| compound | space group | theory | result |
|---|---|---|---|
| intermetallic Ti8Mo2NiPd | I4/mmm, #139 | DFT-PBEsol | D(E) averaged from about 0.4 eV below to about 0.4 eV above EF 1.294 states/eV per atom |
| hafnium molybdenum carbide (Hf2MoC3) | C2/m, #12 | DFT-HSE06 | D(E) averaged from about 0.4 eV below to about 0.4 eV above EF 0.169 states/eV per atom |
| gold tin telluride (Au2SnTe3) | Cmc21, #36 | rVV10 | D(E) averaged from about 0.4 eV below to about 0.4 eV above EF 0.469 states/eV per atom |
| intermetallic Pd3MgIn2 | P-3m1, #164 | DFT (LDA) | D(E) averaged from about 0.4 eV below to about 0.4 eV above EF 0.348 states/eV per atom; alloy formation enthalpy from the Pm-3m parent compounds PdIn and PdMg -51.07 meV atom⁻¹ |
| scandium gallium zirconium nitride (Sc2GaZr3N6) | C2/m, #12 | DFT (LDA) | D(E) averaged from about 0.4 eV below to about 0.4 eV above EF 0.247 states/eV per atom |
| ordered Hf0.5Ti0.5Te2 | I-4m2, #119 | TPSS | D(E) averaged from about 0.4 eV below to about 0.4 eV above EF 0.601 states/eV per atom |
| intermetallic CaAg2 | C2/m, #12 | DFT-HSE06 | D(E) averaged from about 0.4 eV below to about 0.4 eV above EF 0.339 states/eV per atom |
| intermetallic Au2AgZn | P4/mmm, #123 | DFT-HSE06 | D(E) averaged from about 0.4 eV below to about 0.4 eV above EF 0.227 states/eV per atom |